| Compound | Space group | System | Functional | Result |
|---|---|---|---|---|
| In$_{3}$Ga$_{2}$AlN$_{6}$ | P3m1, no. 156 | +0.5% uniaxial deformation along [0001] | DFT (PBEsol) | ⟨ε$_{⊥}$⟩ -0.120 % |
| SnGeSi$_{2}$O$_{8}$ | P3, no. 143 | external pressure of 4 GPa | DFT (r2SCAN) | a 5.004 Å; c 9.164 Å; volumetric mass density 3.138 g/cm3; ⟨d$_{NN}$⟩ 1.667 Å |
| TaWTi$_{2}$Si$_{4}$ | Pmm2, no. 25 | (100) biaxial strain, ε = +2% | DFT (PBEsol) | mean atomic volume 15.0 Å3/atom |
| KCuMoN$_{2}$ | P$\bar{4}$m2, no. 115 | -1.5% uniaxial deformation along [100] | SevenNet-l3i5 (machine-learned potential) | elastic strain energy 0.485 meV atom⁻¹; stress along the uniaxial loading direction (positive for tension) -0.620 GPa |